crystal, symmetry, system, theory, remark, result
Na2CdSnSTe3, "Cm, #8", in the Na2ZnSnSTe3 lattice, HSE06, -, computed band gap Eg 1.18 eV
RbKLaYO4, "P2/m, #10", -, LDA, -, incompressibility 87 GPa
Al2InGaNSb3, "Amm2, #38", -, PET-MAD-S 1.6 (machine-learned potential), without LO-TO splitting, highest optical phonon frequency at Γ 899 cm⁻¹
ScInAl2N4, "P2/m, #10", ε_biax = -1% in the (001) plane, M06, -, computed band gap Eg 3.84 eV
ordered Hf0.5Zr0.5Au, "P4mm, #99", -, vdW-DF3-opt2, -, formation enthalpy -0.58 eV atom⁻¹
Ni7Au, "Fm-3m, #225", -, HSE06, "doubtful: the cells may be in different spin or electronic states, so their differences needn't come from the stated change; without LO-TO splitting", highest optical phonon frequency at Γ 278 cm⁻¹
YbCo2Ge2, "I4/mmm, #139", -, HSE06, -, computed band gap Eg 0.00 eV
Ag2CdGeS2Te2, "Fmm2, #42", -, r²SCAN+rVV10, -, electronic density of states near the Fermi level (within about 0.2 eV) 0.046 states/eV per atom
HfIn2Al, "I-4m2, #119", -, HSE06, -, elastic stiffness coefficient c13 48.91 GPa; elastic stiffness coefficient c33 169.8 GPa; elastic stiffness coefficient c44 59.27 GPa; ν_VRH 0.236; polycrystalline P-wave velocity 4.460 km/s; polycrystalline transverse sound velocity 2.620 km/s
InGa5N3As3, P3m1, -, r²SCAN, -, formation enthalpy -0.08 eV atom⁻¹
YNbP2, "R-3m, #166", -, HSE06, -, lowest zone-centre optic mode frequency (negative when imaginary) 134.9 cm⁻¹
AgBiSBr2, "Cmcm, #63", -, r²SCAN, -, incompressibility 38 GPa
LaLuY2O6, "Pm, #6", -, r²SCAN0, -, computed band gap Eg 6.50 eV
Ta2TiN3, "Amm2, #38", -, GGA-PBEsol, -, electrical resistivity at 300 K 29.2 uOhm cm
barium aluminum tantalate, "P4/mmm, #123", -, r²SCAN, doubtful, me* 0.44 m₀
Y2ZnGa3Al4, "P-4m2, #115", -, PET-OMAD-S (machine-learned potential), -, lowest zone-centre optic mode frequency (negative when imaginary) -30.71 cm⁻¹